InBiSe2 (R3m), (11-20) surface, 4.2 Å film by r²SCAN => calculated lowest direct bandgap 1.930 eV
tetragonal Al<sub>3</sub>Zr<sub>2</sub> (P4/m), (110) face, 4.7 Å thick film by HSE => work function φ 3.6 eV
tetragonal Pt<sub>2</sub>ScSi<sub>2</sub> (P4/nmm), (100) face, 5.8 Å thick film by HSE => calculated VBM–CBM gap 0.0 eV
CrB-type VB (Cmcm), (100) surface, 9.0 Å film by PET-OMAD-S (machine-learned potential) => γ<sub>surf</sub> 4.3 J/m^2